1. Zn2FeSbO6 (space group R3): r2SCAN+U total magnetic moment per atom 0.00 μB/atom
2. Na2CaPaF8 (space group I-4m2): r2SCAN formation enthalpy -3.81 eV atom⁻¹
3. MnCoAl2 (space group I4/mmm): r2SCAN manganese 3d density of states at the Fermi energy per eV per manganese atom 0.71, cobalt 3d density of states at the Fermi energy per eV per cobalt atom 0.55, aluminum 3p density of states at the Fermi energy per eV per aluminum atom 0.12
4. Mn2PtAl (space group I-4m2): r2SCAN Im ε_inter at ħω = 0.5 eV 40, Im ε_inter at ħω = 0.75 eV 35, Im ε_inter at ħω = 1 eV 32, Im ε_inter at ħω = 1.25 eV 26, Im ε_inter at ħω = 1.5 eV 28, Im ε_inter at ħω = 2 eV 27
5. YWN3 (space group Ama2): r2SCAN me* (DOS) 1.6 mₑ, effective density of states for electrons at T = 300 K 5e+19 cm⁻³, CB1–CB2 separation 1.16 eV, hole effective mass mh* 1.1 mₑ, valence band DOS mass 3.6 mₑ, hole effective density of states (Nv) at 300 K 1.7e+20 cm⁻³
6. CeU2O7 (space group C2/m): r2SCAN+U nearest-neighbour bond length d(U–O) 2.07 Å, nearest-neighbour bond length d(Ce–O) 2.29 Å
7. TaPd6Sn (space group P4/mmm): r2SCAN formation enthalpy -0.48 eV atom⁻¹
8. Hf4Fe3Ni (space group Pmmm): r2SCAN μ_Ni 0.47 μ_B
9. Rb3Ag2SnCl9 (space group P-3m1): r2SCAN+rVV10 main component Vzz of the EFG tensor at Ag 1.93 ×10²¹ V/m², (Vxx − Vyy)/Vzz at the Ag site 0.00, main component Vzz of the EFG tensor at Sn 0.32 ×10²¹ V/m², (Vxx − Vyy)/Vzz at the Sn site 0.00
10. Ba2Pt7In12 (space group P-6): r2SCAN nearest-neighbour bond length d(Pt–In) 2.72 Å, nearest-neighbour bond length d(Ba–In) 3.49 Å, nearest-neighbour bond length d(Ba–Pt) 3.50 Å
11. GaNb4Te8 (space group R3m): r2SCAN+rVV10 depth of the other spin channel's band edge below the valence band maximum 0.12 eV, CBM offset between the two spin channels 0.16 eV
12. RbGe3TaO9 (space group P-6c2): r2SCAN ratio of bulk to shear moduli (K/G) 1.84, compressional wave velocity 5.16 km/s, shear sound velocity 2.89 km/s, average acoustic velocity 3.22 km/s, ΘD 382 K, minimum lattice thermal conductivity κ_min 0.97 W/m-K